Q: What does ωB97M-V//r2SCAN+rVV10 give for the reaction O-H* + O-GeI3* → (O)2GeI2* + HI (later ligand exchange; following O-H* + GeI4 → O-GeI3* + HI; the grafted Ge is bonded to one O of the surface) on amorphous SiO2 with 4.1 OH/nm² (1.45 nm² surface cell) (remark: r2SCAN+rVV10 missed its lab check on barriers; one patch of a glass that a learned potential made)?
A: The activation barrier is 1.53 eV and the reverse barrier (from the adsorbed products) is 0.85 eV.

Task: estimate the r2SCAN+rVV10 result for the reaction GeH3SiH3(g) → GeH3* + SiH3* (dissociative adsorption; the two halves go to facing atoms of two dimer rows) at whichever two nearby dimer atoms give the lowest path (bare Ge and bare Ge) on clean Ge(001)-2×1 (2.56 nm² cell) (remark: this method missed its lab check on barriers).
Answer: activation barrier (from the adsorbed state) 0.55 eV, transition-state energy (relative to the separated reactants) -0.06 eV, reverse barrier 1.49 eV and overall barrier (largest rise from any state to a later one) 0.55 eV